Simulation summary

With HSE06 on r2SCAN+rVV10 geometries, we obtain for wurtzite ZnO with cerium substituted on 2.08% of cation sites and a compensating cation-vacancy concentration of 2.08% of cation sites (stress-free, one quasi-random Zn46CeO48 cell, lowest unconstrained path found for polarization reversal in 48 formula units) (remark: not checked against measurements) a switching barrier of 47.4 meV per formula unit.
With transition-state theory on r2SCAN+rVV10, we obtain for the reaction O-VCl3* + NH3 → O-VCl2(NH2)* + HCl (co-reactant's ligand exchange; following O-H* + VCl4 → O-VCl3* + HCl; the grafted V is bonded to one O and one OH of the surface) on α-cristobalite SiO2(101) with 4.9 single silanols per nm² (1.63 nm² cell) (remark: this method missed its lab check on barriers; a lower path may exist; the products lie above the transition state) a log10 of the rate of crossing the barrier in s⁻¹ (from the gas at 1 Torr, per free site, 400 °C) of -0.3, a log10 of the rate constant of crossing the barrier in s⁻¹ (from the adsorbed state, 100 °C) of -8.0, a log10 of the rate constant of crossing the barrier in s⁻¹ (from the adsorbed state, 200 °C) of -3.7, a log10 of the rate constant of crossing the barrier in s⁻¹ (from the adsorbed state, 300 °C) of -1.0 and a log10 of the rate constant of crossing the barrier in s⁻¹ (from the adsorbed state, 400 °C) of 1.0.
With ωB97M-V/SMD//B3LYP-D4, we obtain for Si-N cleavage by aqueous HF/H3PO4 in a Si(CH2SiH3)(OH)2-NHSiH3 cluster representing SiCN (3 further explicit waters, etchant at 1 mol/L, its parts already together, associative path) (remark: this method missed its lab check; ωB97M-V's Si-N barriers are far below those from measured etch rates) a gas-phase electronic part of the Gibbs energy barrier at 25 °C of 32.1 kJ/mol, a continuum solvation part of the Gibbs energy barrier at 25 °C of -64.3 kJ/mol, a zero-point part of the Gibbs energy barrier at 25 °C of 14.6 kJ/mol, a thermal enthalpy part of the Gibbs energy barrier at 25 °C of -4.5 kJ/mol and an entropic (-TΔS) part of the Gibbs energy barrier at 25 °C of 66.1 kJ/mol.
Calculations on V_Ga near the interface of pseudomorphic Al0.25Ga0.75N on GaN(0001) (6.1 Å into the Al0.25Ga0.75N from interface 2, the N face, (000-1), of GaN against Al0.25Ga0.75N, at a site bonded to 4 N) with r²SCAN (remark: one site in one model; a metastable level in HSE06; the defect moves or rebonds away from this site; includes a wider rearrangement of the stack; not converged with the cell's size; the same calculation in HSE06 missed its lab check) yield a transition level above valence band of GaN (+3/+2) of 0.36 eV.
Calculations on TiF4* on Al-terminated Al3Ti(110) precovered by C2H5* at 5.7 nm⁻² (1.4 nm² cell) with RPBE//rev-vdW-DF2 (remark: the same calculation in rev-vdW-DF2 missed its lab check on clean surfaces; the surface itself rearranges; the layer rearranges into a higher form than its reference, and a lower one may exist; an adsorbed state may be short-lived) yield an adsorption energy (negative if bound) of 1.35 eV and a change in adsorption energy from the clean surface (positive if weaker) of 2.59 eV.
With rev-vdW-DF2, we obtain for the band of the antisymmetric N-H stretch of NH2 bonded to Si (one mode per cell) at the reacting site after the step N-H* + HfCl4 → N-HfCl3* + HCl on β-Si3N4(0001) with 6.0 NH2 and 6.0 NH per nm² (1.5 nm² cell) (remark: the product may have lower forms) a mean length of the stretching bonds of 1.018 Å.
Calculations on the point defect Ag_Si in 3C-silicon carbide (3C polytype, charge -2, spin 1/2, about C3v symmetry, nucleus: Ag with 4 C at 2.15 to 2.16 Å, part of the defect, 2.16 Å from the atom with the most spin) with DD-PBE0 on HSE06 geometries (remark: transition-metal guests' couplings missed their lab check; the orbital term is left out, and may be large) yield an axial ¹⁰⁷Ag hyperfine coupling b (A∥ = a + 2b) of -22.4 MHz.
With r2SCAN molecular dynamics, we obtain for one impact of a neutral 5 eV H atom on single-layer WSe2 (incident along the normal, aimed at a point 0.1 Å from the highest W atom, on a line that passes 1.84 Å from Se at the top and 1.87 Å from Se at the top, slab at 0 K, depths below the host's highest atom, negative above it) (remark: one trajectory, not a mean) a gain in potential energy (at 63.8 fs) of 0.07 eV.
With r2SCAN+rVV10//rev-vdW-DF2, we obtain for the surface reaction Si2H6* + I* → SiH3SiH2* + HI* on ScSi(010) (setting c < a < b) with a mixed Sc/Si surface termination (remark: not checked against measurements) a reaction energy (each species adsorbed separately) of 2.28 eV.
With r²SCAN, we obtain for an In atom (bonded to 5 O at 2.08 to 2.23 Å) in In-Zn-O in the amorphous phase (In:Zn at. ratio 2:1) (defect-free, quenched sample 8) (remark: such values missed their lab check, which had only other elements; a learned potential made the glass) a quadrupole coupling C_Q of ¹¹⁵In of -153 MHz and a field-gradient asymmetry η of 0.74.
Calculations on Mg/Ge co-doped zinc-blende GaN (12.5% Mg and 12.5% Ge, as fractions of cation sites) (stress-free, one quasi-random Ga36Mg6Ge6N48 cell) with r2SCAN+rVV10 yield an effective coordination number of N of 3.9 and a mean bond length of N of 1.943 Å.
With r2SCAN+rVV10, we obtain for W/ML-WS2 (single adatom) at 1.5% biaxial tension (remark: this method missed its lab check on metal adatoms; one such structure, met by chance) an adsorption energy from the free atom, once it has entered or rearranged the surface of -3.973 eV.
With r²SCAN, we obtain for interstitial Na at the core of the 30° Shockley partial dislocation with Te core atoms in CdTe (cadmium telluride) [F-43m] (Burgers vector 1/6⟨112⟩, line along ⟨110⟩, glide plane (111), lowest core structure found, one defect per 18.5 Å of line) a distance from Na to its nearest atom (at the core, charge +1) of 3.09 Å, a Löwdin charge of Na (at the core, charge +1) of 0.60 e, a distance of its best site from the core's centre (charge +1) of 3.1 Å and an excess Voronoi volume of its best site in the clean core (charge +1) of 1.4 %.
With DD-PBE0 on HSE06 geometries, we obtain for the Cu_i–Al_Hf center in monoclinic hafnium dioxide [P2_1/c] (charge +1, spin 1/2, about C1 symmetry, nucleus: O with 1 Cu at 1.90 Å, 1 Al at 2.13 Å and 2 Hf at 2.18 to 2.25 Å, 1.9 Å from the atom with the most spin) an isotropic ¹⁷O hyperfine coupling a of -31.3 MHz, an axial ¹⁷O hyperfine coupling b (A∥ = a + 2b) of -17.7 MHz, a quadrupole coupling eQVzz/h of ¹⁷O of -3.24 MHz and a net spin on the atom (in its Voronoi cell) of 0.098 electrons.
Calculations on an O atom (neighbours Ga at 1.88 Å (which has 5 O), Ga at 1.89 Å (4 O), Zn at 1.95 Å (5 O), Zn at 2.47 Å (5 O)) in amorphous Ga-Zn oxide (Ga:Zn = 1:1) (defect-free, quenched sample 7, 1 eV broadening, energy scale calibrated to ZnO's measured peak) with r2SCAN with half a core hole (remark: such values missed their lab check; a learned potential made the glass) yield an onset of the O K-edge absorption (where the cross-section reaches 0.25 Mb) of 532.26 eV, a centroid of the O K-edge absorption (over 528 to 548 eV) of 539.43 eV, a peak energy of the O K-edge absorption (1st of 2 peaks) of 534.6 eV and a peak energy of the O K-edge absorption (2nd of 2 peaks) of 540.3 eV.
Calculations on the reaction Ni(Me-amd)2* → Ni(Me-amd)* + Me-amd* on Ni/Si-terminated NiSi(111) precovered with 2.6 Si per nm² (1.54 nm² cell, Me-amd: N,N'-dimethylacetamidinate) with optB88-vdW//rev-vdW-DF2 (remark: the same calculation in rev-vdW-DF2 missed its lab check on clean surfaces' barriers) yield an energy of the transition state relative to the gas-phase reactant of -4.36 eV and an energy of the transition state less that on the clean surface, both relative to the gas of 0.40 eV.